Calculated properties

HgBeGe₂P₄ (I4̄, No. 82) | HSE06 | bulk modulus 85 GPa
Pd-Cu-Al compound Pd₂CuAl₃ (P4/mmm, No. 123) | PET-OMat-S (machine-learned potential) | bulk modulus 136 GPa
Mn₄BeSe₂Te₃ (Cm, No. 8) | SevenNet-l3i5 (machine-learned potential) (remark: not the ground state) | bulk modulus 51 GPa
Ti4CoAg (P4/mmm) | PBEsol | bulk modulus 140 GPa
NiCuGe₃O₈ (Cm, No. 8) | PBEsol | bulk modulus 156 GPa
Ta3Nb3Pt2 (Pmm2) | PBEsol | bulk modulus 233 GPa
ScYO₂H₂ (P4̄m2, No. 115) | PBEsol | bulk modulus 145 GPa
rubidium zinc bismuth fluoride (RbZnBiF₆) (P312, No. 149) | PBEsol | bulk modulus 27 GPa
half-Heusler RuVSb | PBEsol | bulk modulus 179 GPa
silver magnesium tin chloride (Ag₂MgSnCl₆) (R3, No. 146) | PBE0 | bulk modulus 38 GPa
Ta-Nb-In compound TaNb₅In₂ (I4/mmm, No. 139) | PBEsol | bulk modulus 158 GPa
AlZnNO (Pca2₁, No. 29) | SevenNet-l3i5 (machine-learned potential) | bulk modulus 158 GPa